* zinc-blende GaP (space group F-43m), Cd on Ga's site next to interstitial H, charge 0, atom: P with 3 Ga at 2.33 to 2.34 Å and 1 Cd at 2.44 Å, 2.4 Å from the defect: PBEsol ΔSCF on r2SCAN geometries (remark: such values missed their lab check, which had only other elements; one k-point can split like atoms by about 0.3 eV) P 2p core-level shift relative to the perfect crystal -0.28 eV